Calculations on CGe$_{4}$Si$_{3}$ in Pm ((100)-plane biaxial strain: -1.2%) with PBEsol (remark: without LO-TO splitting) yield a highest Γ-point phonon frequency of 596 cm⁻¹.

With r2SCAN+D3(BJ), we obtain for GaMg$_{2}$N$_{4}$P in Pmn2$_{1}$ ((001)-plane biaxial strain: +0.8%) (remark: without LO-TO splitting) a highest Γ-point phonon frequency of 942 cm⁻¹.

Calculations on Rh$_{3}$AuAl$_{4}$ intermetallic in P4/mmm with r2SCAN+SOC yield an E$_{f}$ of -0.9 eV per atom.

Calculations on BBe$_{2}$F$_{2}$KO$_{3}$ in R32 ((10-10)-plane biaxial strain: -1.5%) with r²SCAN yield an ε(0) of 5.

Calculations on Zn2SnGeP4 in I-4 (+3.6% shear strain between [100] and [001]) with MN15 yield a calculated smallest direct gap of 3.091 eV.

Calculations on Cd2SeS in P-4m2 (3 + 3 superlattice) with r²SCAN yield a κ$_{ph}$(300 K) perpendicular to the c axis of 7.623 W/m-K.

With r²SCAN, we obtain for CoFe$_{2}$Cu$_{2}$ intermetallic in P2/m an average volume per atom of 12 Å³ per atom.

With r²SCAN, we obtain for Cd$_{2}$Hg$_{2}$S$_{2}$SeTe in Pm (uniaxial [010] strain of -1%) (remark: doubtful: the gap is so narrow that the bands may be crossed or inverted) a calculated smallest direct gap of 0.055 eV.

With r2SCAN+SOC, we obtain for BaCa$_{2}$Pb$_{3}$S$_{6}$ (barium calcium lead sulfide) in C2/m an E$_{f}$ of -1.5 eV per atom.

With optB88-vdW, we obtain for TiTaGaC (titanium tantalum gallium carbide) in P-3m1 (remark: doubtful: the cell isn't fully relaxed) a density of states N(E) averaged over approximately E$_{F}$ ± 0.2 eV of 0.305 states/eV per atom.

With PBEsol, we obtain for RbHgScF$_{6}$ (rubidium mercury scandium fluoride) in P312 (uniaxial [11-20] strain of -1.2%) an average volume per atom of 19 Å³ per atom.

Calculations on AgCs$_{2}$CuPo$_{2}$ in P-4m2 with PBEsol (remark: doubtful: the cell and its end members may not have kept one structure) yield a formation energy referenced to the P4/nmm phases of CsAgPo and CsCuPo of 19.01 meV/atom.